Computed values

PET-OMAD-S (machine-learned potential) gives Ag1 Au5 Hg1 Pd2 [Cm, monoclinic] a mean atomic volume of 16.6 A^3/atom.

PET-OMat-S+D3(BJ) (machine-learned potential) predicts that Bi1 S2 Sb3 Se4 [Pm, monoclinic] has a compression modulus of 35 GPa.

HISS+SOC predicts that a (010)-oriented surface of As3 Bi1 Se6 [P21/m, monoclinic] (t_film = 7.7 Å) has an electron affinity (EA) of 4.78 eV.

HSE gives the (010) surface of Tl2Se3 [C2/c] (9.4 Å film) a calculated bandgap energy of 1.22 eV.

r²SCAN predicts that a neutral Ga vacancy (site 3 of 3) in Al3 As5 Ga3 N1 [Pm, monoclinic] (simulation box of 24 atoms) has a mean radial displacement of the defect's first coordination shell (positive outward) of -0.211 angstrom and a greatest distance moved by any host atom of 0.219 angstrom.

PET-OMat-S (machine-learned potential) gives a (101)-oriented surface of Ag1 Ba5 Zn4 [P4/mmm, tetragonal] (t_film = 11.8 Å) a surface formation energy of 0.43 J m-2.

HSE predicts that Zr incorporated on the Ti sublattice in Ti2O3 (dititanium trioxide) [Immm, orthorhombic] (25% Zr doping) (remark: doubtful: it relaxed to a cell whose proportions differ from the given one's by over 8%) has a mean density of states in a window of roughly ±0.4 eV centred on EF of 0.088 states/eV per atom.

GGA-PBEsol gives a (11-20)-oriented surface of Ba1 Ge2 Ni1 [R-3m, rhombohedral] (t_film = 8.1 Å) a surface formation energy of 0.82 J m-2.

PET-OMat-S (machine-learned potential) gives a (010)-oriented surface of Br5 Li3 Tl2 [C2/m, monoclinic] (t_film = 8.3 Å) a surface formation energy of 0.13 J m-2.

PET-OMAD-S (machine-learned potential) predicts that Mo2PtC [P-3m1] has a Voigt–Reuss–Hill shear modulus of 120.9 GPa, an E_VRH of 315.3 GPa, an elastic stiffness c11 of 377.3 GPa, an elastic stiffness c12 of 187.9 GPa, an elastic stiffness c13 of 198.3 GPa and an elastic stiffness c33 of 525.6 GPa.

BEEF-vdW predicts that Cu2 Hf1 In1 [Fm-3m, cubic] has a calculated bandgap energy of 0.00 eV.

SG4 gives a (010)-oriented surface of Al1 Cu2 Pt1 [C2/m, monoclinic] (t_film = 8.3 Å) an electron work function of 4.35 eV.

SG4 gives Cs1 La1 Te2 [R3m, rhombohedral] (remark: doubtful: it includes the strain energy of another functional's geometry) a formation energy of -1.39 eV/atom.

r²SCAN predicts that Ni2 Ru5 [R-3m, rhombohedral] has a unit cell dimension a of 2.646 angstrom, a cell length c of 44.48 angstrom, a calculated density of 11.50 g/cm^3, an average nearest-neighbor distance ⟨dNN⟩ of 2.603 angstrom and a minimum distance between any two atoms of 2.594 angstrom.

r2SCAN+SOC predicts that MgLu2Ge2 [P4/mbm] has a mean density of states in a window of roughly ±0.2 eV centred on EF of 0.228 states/eV per atom.

r²SCAN predicts that Hf1 Mg1 Pt1 Zn1 [F-43m, cubic] has a unit cell dimension a of 6.463 angstrom, a calculated density of 11.40 g/cm^3, an average nearest-neighbor distance ⟨dNN⟩ of 2.799 angstrom and a minimum distance between any two atoms of 2.799 angstrom.

LDA gives Cd incorporated on the In sublattice in In2 La1 Pd3 [P63/mmc, hexagonal] (25% Cd doping) a mean density of states in a window of roughly ±0.4 eV centred on EF of 0.528 states/eV per atom.

HISS gives a (110)-oriented surface of Heusler ScCu2Ga (t_film = 4.3 Å) a mean density of states in a window of roughly ±0.2 eV centred on EF of 0.299 states/eV per atom.

GGA-PBEsol gives a (110) film of SrCaPtAu (about 8 Å thick) (remark: doubtful) a mean density of states in a window of roughly ±0.2 eV centred on EF of 0.404 states/eV per atom.

GGA-PBEsol gives Sn incorporated on the Al sublattice in Al1 La2 Pt1 [R3m, rhombohedral] (sublattice concentration 1/8) a ΔE_sub of -0.30 eV.

r²SCAN predicts that a neutral Al-on-In antisite (site 1 of 5) in Al1 As1 In5 N5 [P3m1, trigonal] (simulation box of 36 atoms) has a mean radial displacement of the defect's first coordination shell (positive outward) of -0.222 angstrom and a greatest distance moved by any host atom of 0.231 angstrom.

LDA predicts that the (10-10) surface of In2AlN3 [P-3m1] (8.2 Å film) has an electron work function of 5.31 eV.

r²SCAN predicts that a neutral Se vacancy in Au1 Cs5 O2 Se1 [P4/mmm, tetragonal] (simulation box of 36 atoms) has a mean radial displacement of the defect's first coordination shell (positive outward) of 0.175 angstrom and a greatest distance moved by any host atom of 0.300 angstrom.

mBEEF predicts that a neutral B interstitial in Ru1 V2 [I4/mmm, tetragonal] (Ru-rich limit, 27-atom supercell) (remark: doubtful: it includes the strain energy of another functional's geometry) has a formation enthalpy of 1.83 eV.